When a neutral S-site vacancy (site 4 of 5) in trigonal ordered MoS1.25Se0.75 [P3m1] (relative to the pure elements, supercell of 36 atoms) is calculated with LDA (remark: doubtful: it includes the strain energy of another functional's geometry), the defect formation energy is 3.6 eV.
When a neutral In-on-As antisite (site 3 of 4) in In2GaSbAs2 [P3m1] (48-atom cell, from the pure elements) is calculated with PBE, the defect formation energy is 1.4 eV.
We ran PBE on a neutral N-site vacancy in willemite-II silicon nitride (28-atom simulation cell, N-rich chemical potentials) (remark: doubtful: it includes the strain energy of another functional's geometry) and found that its defect formation energy is 5.2 eV.
When a neutral As-on-In antisite in InAlPAs [Pmm2] (32-atom cell, from the pure elements) is calculated with PET-OMat-S (machine-learned potential), the defect formation energy is 1.6 eV.
When a neutral H interstitial in α-aluminum fluoride [R-3c] (32-atom simulation cell, Al-rich chemical potentials) is calculated with r2SCAN, the defect formation energy is 2.8 eV.
We ran r2SCAN+D3(BJ) on a neutral O self-interstitial in tetragonal ordered ThSi0.5Ge0.5O4 [I-4m2] (relative to the pure elements, supercell of 48 atoms) and found that its defect formation energy is 1.4 eV.
When a neutral Co vacancy in Co2NiSi6 [P-3m1] (36-atom cell, from the pure elements) is calculated with PBE, the defect formation energy is 2.6 eV.
When a neutral Ga-site vacancy (next to 4 Sb) in trigonal Ga3AsSb2 [P3m1] (relative to the pure elements, supercell of 24 atoms) is calculated with PBEsol, the defect formation energy is 2.0 eV.
We ran PBEsol on a neutral Si vacancy (site 2 of 3) in Ge5Si3 [R3m] (32-atom cell, Si-rich) and found that its defect formation energy is 2.2 eV.
When a neutral Mo-site vacancy in hexagonal ordered W0.5Mo0.5Se2 [P-6m2] (relative to the pure elements, supercell of 24 atoms) is calculated with PBE+D3(BJ), the defect formation energy is 5.3 eV.
When a neutral Ge-on-Sc antisite defect in trigonal Sc2Ge2Te5 [P-3m1] (relative to the pure elements, supercell of 36 atoms) is calculated with LDA (remark: doubtful: it includes the strain energy of another functional's geometry), the defect formation energy is 3.0 eV.
When a neutral C interstitial in LaIr3 [C2/m] (36-atom cell, Ir-rich) is calculated with PET-MAD-S 1.6 (machine-learned potential), the defect formation energy is 1.2 eV.
When a neutral O-site vacancy (site 1 of 6) in triclinic SnSiGeO6 [P1] (relative to the pure elements, supercell of 27 atoms) is calculated with PBEsol+D3(BJ) (remark: doubtful: it includes the strain energy of another functional's geometry), the defect formation energy is 3.7 eV.
When a neutral Se-on-S antisite defect (site 1 of 3) in rhombohedral ordered SnS1.25Se0.75 [R3m] (relative to the pure elements, supercell of 24 atoms) is calculated with PET-OMAD-S (machine-learned potential), the defect formation energy is 0.2 eV.
When a neutral Mg-on-Li antisite in LiMg7 [P-6m2] (under +0.5% of biaxial strain in the (0001) plane, 48-atom cell, Li-rich) is calculated with LDA (remark: doubtful: it includes the strain energy of another functional's geometry), the defect formation energy is 0.1 eV.
We ran revTPSS on a neutral Mo-site vacancy in rhombohedral MoW2N3 [R32] (relative to the pure elements, supercell of 24 atoms) (remark: doubtful: it includes the strain energy of another functional's geometry) and found that its defect formation energy is -1.5 eV.